First-principles data

Task: estimate the r2SCAN+rVV10 result for MoO₅Pt in P2₁.
Answer: heat of formation -1.4 eV per atom

Task: estimate the PBEsol result for FeGe₃Ni₂ in Pnma.
Answer: theoretical density 8.32 g cm⁻³, E_hull (compound itself excluded from the hull) 26 meV/atom and DOS(E_F) 0.48 per eV per atom

Q: What does r2SCAN+rVV10 give for AsSbSnZn in R3m?
A: The V/N is 28 Å^3/atom.

Q: What does r2SCAN+U give for NiPd2O5 in P-1?
A: The theoretical density is 6.71 g cm⁻³ and the E_hull (compound itself excluded from the hull) is 24 meV/atom.